First-principles data

BiAg2RaSb [P4/nmm] by r2SCAN+rVV10 → density 8.98 g cm⁻³, energy above the convex hull of competing phases -12 meV atom⁻¹, atomization energy per atom 3.18 eV per atom, density of states at the Fermi level 0.31 per eV per atom
ZnMg7Ag16Ge8O32 [I-4] by r2SCAN → total magnetic moment per atom 0.00 μB/atom
Lu2Ag2Sn [P4/mbm], (201) surface by the study of adsorption in HSE06 (starting from r2SCAN's structures) → HSE06 adsorption energy of H -0.74 eV, HSE06 adsorption energy of N -1.32 eV, difference in adsorption energies (H minus N) at the HSE06 level 0.578 eV
TiCd31Se32 [Pm-3m] by r2SCAN → bulk elastic modulus 69 GPa
antimony thiophosphate [P-1] by DD-RSH-CAM with r2SCAN's spin-orbit coupling → theoretical band gap E_g 3.17 eV
Hf3Ge2 [P4/mbm] by r2SCAN → density 12.09 g cm⁻³, energy above the convex hull of competing phases -15 meV atom⁻¹, atomization energy per atom 6.18 eV per atom, density of states at the Fermi level 0.60 per eV per atom
SnZrF6 [P2/c], element: Sn by r2SCAN, calibrated → isomer shift δ(¹¹⁹Sn) 4.11 mm/s
Rh5Pt2 [C2/m], (31-1) surface by r2SCAN → surface energy γ 2.08 J m⁻²